{"compound": "clean diamond(100) in the symmetric-dimer (2×1) structure", "system": "O atom (bonded to C, and to C of the surface; accepting an H bond from O) of intact adsorbed acetylacetone (enol), surface coverage 0.99 nm⁻²", "method": "r2SCAN+rVV10", "remark": "at best metastable, as a reacted form is lower", "O-C bond distance [Å]": 1.48, "adsorbate–surface O–C bond length [Å]": 1.43, "H···A contact length of the accepted hydrogen bond (D = O) [Å]": 1.78, "vertical distance above the highest heavy atom of the adsorbate-free surface [Å]": 1.3}
{"compound": "β-Si3N4(0001) with 6.0 NH2 and 6.0 NH per nm²", "system": "O atom (in a molecule with no bond to the surface; bonded to C; accepting an H bond from N) of intact adsorbed EtCOOH, coverage 0.67 per nm²", "method": "r2SCAN+rVV10", "O-C bond distance [Å]": 1.22, "H···A contact length of the accepted hydrogen bond (D = N) [Å]": 2.18, "vertical distance above the highest heavy atom of the adsorbate-free surface [Å]": 2.3}